Simulation summary

crystal, space group, case, theory, magnetic moment per atom [μ_B/atom]
HfFe5Sn2Ge2, #8, -, DFT (PBE), 0.84
antiperovskite Cr3PtN, -, ferromagnetic, DFT (PBE), 0.28